Calculated properties

RPBE//r²SCAN+rVV10 gives a neutral Al atom on Ga's site in clean GaN(0001)-2×2 with Ga adatoms, strained by −3.0% in its plane (0.99 nm² cell) (remark: r2SCAN+rVV10 missed its lab check) a segregation energy from the fifth atomic layer to an adatom's place (negative if favourable) of 2.40 eV, a segregation energy from the fifth atomic layer to the top atomic layer (a site that bears an adatom) (negative if favourable) of 0.62 eV, a segregation energy from the fifth atomic layer to the top atomic layer (a threefold site) (negative if favourable) of 0.40 eV and a total-energy difference E3 − E5 for segregation from the fifth to the third atomic layer of -0.07 eV.